Calculated properties

Q: What does rVV10 give for a neutral I vacancy (site 3 of 3) in BaPb2I6 [R-3m] (36-atom cell)?
A: The mean outward shift of the defect site's first shell of neighbours is -0.121 Å and the largest shift of a host atom is 1.066 Å.

Task: estimate the r²SCAN result for neutral V(Ag) in hexagonal AgSiSr [P6_3/mmc] (24-atom supercell).
Answer: mean outward shift of the defect site's first shell of neighbours 0.155 Å and largest shift of a host atom 0.155 Å

Q: What does r²SCAN give for a neutral Se vacancy (next to 3 Hg and 1 Mg) in MgHgSe2 [Pmn21] (32-atom cell)?
A: The mean outward shift of the defect site's first shell of neighbours is -0.167 Å and the largest shift of a host atom is 0.819 Å.

Task: estimate the r²SCAN result for a neutral Ga-on-In antisite (site 3 of 3) in In6GaP7 [P1] (28-atom cell).
Answer: mean outward shift of the defect site's first shell of neighbours -0.144 Å and largest shift of a host atom 0.149 Å

Q: What does r²SCAN give for a neutral Sb-on-Pd antisite (site 2 of 2) in Pd6InSb [P-6m2] (24-atom cell)?
A: The mean outward shift of the defect site's first shell of neighbours is 0.035 Å and the largest shift of a host atom is 0.304 Å.

Q: What does r²SCAN+D3(BJ) give for a neutral Bi vacancy in BiSBr [P21/m] (24-atom cell)?
A: The mean outward shift of the defect site's first shell of neighbours is -0.357 Å and the largest shift of a host atom is 2.315 Å.

Task: estimate the r²SCAN result for a neutral Al vacancy (site 2 of 4) in Ga2Al4P3As3 [Pm] (24-atom cell).
Answer: mean outward shift of the defect site's first shell of neighbours -0.043 Å and largest shift of a host atom 0.157 Å

Q: What does r²SCAN+D3(BJ) give for neutral P(S) in rhombohedral CaPS3 [R-3] (40-atom supercell)?
A: The mean outward shift of the defect site's first shell of neighbours is 0.038 Å and the largest shift of a host atom is 0.127 Å.

Task: estimate the r²SCAN+D3(BJ) result for neutral Vac(Se) (site 3 of 3) in trigonal S5Se3VW3 [P3m1] (36-atom supercell).
Answer: mean outward shift of the defect site's first shell of neighbours -0.090 Å and largest shift of a host atom 0.098 Å

Task: estimate the r²SCAN result for neutral Cs(Rb) in orthorhombic C2CsRb [Pnma] (32-atom supercell).
Answer: mean outward shift of the defect site's first shell of neighbours 0.088 Å and largest shift of a host atom 0.127 Å

Task: estimate the r²SCAN result for neutral Te(Y) (5-fold site) in rhombohedral CS3Te3Y8 [R-3m] (30-atom supercell).
Answer: mean outward shift of the defect site's first shell of neighbours 0.267 Å and largest shift of a host atom 0.525 Å

Q: What does PBEsol give for neutral Cr(Pd) (next to 4 Cr and 8 Pd) in tetragonal CrPd6V [P4/mmm] (32-atom supercell)?
A: The mean outward shift of the defect site's first shell of neighbours is -0.007 Å and the largest shift of a host atom is 0.076 Å.

Q: What does HSE06 give for a neutral Si vacancy (site 1 of 2) in ScSi2TaO8 [I-4] (48-atom cell)?
A: The mean outward shift of the defect site's first shell of neighbours is 0.183 Å and the largest shift of a host atom is 0.186 Å.

Task: estimate the r²SCAN result for neutral V(Sr) (site 1 of 2) in rhombohedral BiO3Sr [R3] (30-atom supercell).
Answer: mean outward shift of the defect site's first shell of neighbours 0.276 Å and largest shift of a host atom 0.369 Å

Q: What does r²SCAN give for neutral V(Ge) (6-fold site) in rhombohedral Ge4Ni2Pd [R-3m] (28-atom supercell)?
A: The mean outward shift of the defect site's first shell of neighbours is 0.063 Å and the largest shift of a host atom is 0.099 Å.

Task: estimate the r²SCAN result for neutral V(Br) in tetragonal Br4Cl2MnTl2 [I4/mmm] (36-atom supercell).
Answer: mean outward shift of the defect site's first shell of neighbours 0.012 Å and largest shift of a host atom 0.484 Å